Simulation summary

bare C54-TiSi2(001) vs. a-SiO2 (4.1 OH/nm²), initial uptake of tricarbonyl(trimethylenemethane)ruthenium with no inhibitor, precursor at 10 Pa; transition-state theory on optB88-vdW//r2SCAN+rVV10 (no better than guessing on published processes) (remark: r2SCAN+rVV10 missed its lab check on sticking probabilities; first steps on ideal surfaces, not a film's selectivity; one patch of a glass that a learned potential made; the reference surface relaxed to a lower form; the slab has a lower form; this approach missed its lab check on selectivity; uptake on TiSi2(001) may be too high); log10 of the uptake rate on TiSi2(001) over that on SiO2 at 150 °C 4.6